DFT results

wurtzite AlN alloyed with Zn and Zr at 16.7% and 16.7% of the cation sites, respectively, (0001) film, -3% biaxial strain, one Al$_{32}$Zn$_8$Zr$_8$N$_{48}$ SQS by r²SCAN+rVV10 -> mean Bader charge of N -2.23 e